First-principles data

crystal & symmetry & theory & formation energy from the elements [eV/atom] \\
\hline
Ca2Au2O3 & Cmme & DFT-r2SCAN & -1.84 \\